Computed values

Q: What does DFT (r2SCAN) give for O trapped at a vacancy of P in MoP (P-6m2) (O next to 3 Mo)?
A: The lowest of the three local vibrational mode energies of O (host atoms fixed) is 50 meV, the second-lowest of the three local vibrational mode energies of O (host atoms fixed) is 52 meV and the highest vibrational mode energy ħω of O (host atoms fixed) is 52 meV.

Q: What does DFT (r2SCAN) give for interstitial oxygen diffusion in VC (Fm-3m) (O on the C site with that atom kicked out in the ground state, at the highest saddle point for 3D diffusion, where O has 4 C and 4 V neighbors) (remark: run without spin, though r2SCAN would give the crystal moments)?
A: The energy ħω of the lower of the two O modes transverse to the diffusion path (frozen lattice) is 72 meV and the higher vibrational energy ħω of O perpendicular to the migration path (host atoms fixed) is 72 meV.